| Compound | Space group | Functional | Remark | Energy of mixing from GaSb and GaAs in the F-43m structure [meV/atom] |
|---|---|---|---|---|
| cubic ordered GaSb$_{0.25}$As$_{0.75}$ | P$\bar{4}$3m | PBEsol | - | 22.45 |
| CuAu-ordered GaSb$_{0.5}$As$_{0.5}$ | - | SCAN | doubtful: it includes the strain energy of another functional's geometry | 33.35 |